Computed values

| crystal | symmetry | system | theory | calculated min. direct gap [eV] |
|---|---|---|---|---|
| orthorhombic Rb3TaS2Se2 | Fmm2, No. 42 | - | MN12-SX | 3.053 |
| rhombohedral Y2TeH4 | R-3m, No. 166 | - | vdW-DF-cx | 1.392 |
| tetragonal Y2SiMoO8 | I-4, No. 82 | (001) in-plane biaxial strain of +1.2% | r²SCAN | 2.758 |
| hexagonal NaLuO2 | P6_3/mmc, No. 194 | [1-100] axis strained uniaxially by +1% | B1WC | 4.971 |